Calculated properties

sphalerite-structure AlN:Cr (16.7 at.% of cations), zero pressure, one Al40Cr8N48 SQS by HSE06 on r2SCAN+rVV10 geometries (remark: this method missed its lab check) -> calculated band gap Eg (counting any defect levels) 0.98 eV
wz-GaN:Mg,Zr with 8.33% Mg and 8.33% Zr as percentages of all cation sites, (0001)-oriented film at +2% biaxial strain, single Ga40Mg4Zr4N48 special quasirandom structure by HSE06 on r2SCAN+rVV10 geometries (remark: this method missed its lab check) -> calculated band gap Eg (counting any defect levels) 2.90 eV
B-substituted GaN in the layered hexagonal phase, kept flat, with B at 8.33% cation-site occupancy, epitaxial constraint: wurtzite-phase (0001), biaxial strain 0%, single quasirandom configuration, Ga44B4N48 by HSE06 on r2SCAN+rVV10 geometries (remark: this method missed its lab check) -> calculated band gap Eg (counting any defect levels) 3.54 eV
a parallel bilayer of ZrSe2 in AbC AbC stacking, sites lettered from the bottom, anions in capitals by r2SCAN+rVV10 (remark: not checked against measurements) -> calculated band gap Eg 0.76 eV
(11-20)-plane 180° domain wall of wz-AlN, IDB with armchair geometry by HSE06 on r2SCAN+rVV10 geometries (remark: not checked against measurements; small changes of the gap are unreliable) -> calculated band gap Eg (of a single domain, on the supercell's k-mesh) 5.63 eV, calculated band gap Eg (with the walls, on the supercell's k-mesh) 5.50 eV, valence-band edge shift with respect to the single domain 0.11 eV, conduction band offset relative to a single domain -0.02 eV
vacancy-compensated Gd-doped HfO2 in the antipolar Pbca structure, 12.5% Gd on cation sites, 3.12% V_O on O sites, zero pressure, one Hf28Gd4O62 SQS by HSE06 on r2SCAN+rVV10 geometries (remark: not checked against measurements; 4f levels left out) -> calculated band gap Eg (counting any defect levels) 5.41 eV
planar-constrained hexagonal h-AlN with 8.33% of the cations replaced by Mg and 8.33% by Zr, zero pressure, one Al40Mg4Zr4N48 SQS by HSE06 on r2SCAN+rVV10 geometries (remark: this method missed its lab check) -> calculated band gap Eg (counting any defect levels) 3.02 eV
wurtzite-type Al0.75Sc0.25N with gadolinium substituted on 12.5% of the cation sites, zero pressure, one Al30Sc12Gd6N48 SQS by r2SCAN meta-GGA (remark: the same calculation in HSE06 missed its lab check; 4f levels left out) -> calculated band gap Eg (counting any defect levels) 3.45 eV
polar orthorhombic (space group No. 29) Hf0.5Zr0.5O2 co-substituted with Al (6.25% of cation sites) and Si (3.12% of cation sites) plus compensating O-site vacancies (1.56% of O sites), no applied stress, one quasirandom Zr15Hf14Al2SiO63 supercell, lowest-energy route found for polarity inversion of 32 f.u., path unconstrained by HSE06 on r2SCAN+rVV10 geometries (remark: the polar phase is strongly distorted) -> calculated band gap Eg (at the transition state) 5.17 eV
polar orthorhombic (space group No. 29) Hf0.5Zr0.5O2 co-substituted with Y (12.5% of cation sites) and Ge (6.25% of cation sites) plus compensating O-site vacancies (3.12% of O sites), zero pressure, one Hf13Zr13Y4Ge2O62 SQS by HSE06 hybrid DFT (remark: not checked against measurements) -> calculated band gap Eg (counting any defect levels) 5.41 eV
Si-doped antipolar orthorhombic Pbca Hf0.5Zr0.5O2 with 6.25% of the cation sites occupied by Si, in-plane lattice fixed to the polar phase's (001) plane at 0% biaxial strain, most stable orientation of this phase, one Hf15Zr15Si2O64 special quasirandom structure by r2SCAN+rVV10 (remark: not checked against measurements) -> calculated band gap Eg (counting any defect levels) 4.18 eV
polar orthorhombic HfO2 containing Sn on 6.25% of cation sites and uncompensated V_O on 1.56% of O sites, zero pressure, one Hf30Sn2O63 SQS by DFT (PBEsol) (remark: not checked against measurements) -> calculated band gap Eg (counting any defect levels) 2.56 eV
wurtzite-type AlN with scandium substituted on 8.33% of the cation sites, (0001)-oriented film at -2% biaxial strain, single Al44Sc4N48 special quasirandom structure by r2SCAN+rVV10 (remark: the same calculation in HSE06 missed its lab check) -> calculated band gap Eg (counting any defect levels) 4.89 eV
rutile TiO2 with 1 Al for Ti and 1 Ta for Ti in 8 formula units, lowest arrangement found, (110) film clamped to the lattice of MoO2, space group Cm by HSE06 on r2SCAN+rVV10 geometries (remark: not checked against measurements; for one orientation of the dopants) -> calculated band gap Eg 3.70 eV
Gd-Ta co-doped m-HfO2 (P21/c), 6.25 cat% Gd and 6.25 cat% Ta, zero pressure, one Hf28Gd2Ta2O64 SQS by HSE06 on r2SCAN+rVV10 geometries (remark: not checked against measurements; 4f levels left out) -> calculated band gap Eg (counting any defect levels) 5.24 eV
tetragonal (P42/nmc) ZrO2 doped with Y on 6.25% of the cation sites, with compensating vacancies on 1.56% and uncompensated vacancies on 1.56% of the O sites, zero pressure, one Zr30Y2O62 SQS by r2SCAN meta-GGA (remark: not checked against measurements) -> calculated band gap Eg (counting any defect levels) 1.41 eV